{"compound": "SrLa3Mg4", "space_group": "I41/amd", "method": "PET-OMat-S (machine-learned potential)", "heat of formation [eV per atom]": -0.08}
{"compound": "Ta2Ir2Zn", "space_group": "P4/mbm", "method": "AM05", "remark": "doubtful: it includes the strain energy of another functional's geometry", "heat of formation [eV per atom]": -0.32}
{"compound": "Y2InC", "space_group": "P63/mmc", "method": "r2SCAN", "heat of formation [eV per atom]": -0.58}
{"compound": "TiTa2Si2", "space_group": "P4/mbm", "method": "MACE-MPA-0 (machine-learned potential)", "heat of formation [eV per atom]": -0.63}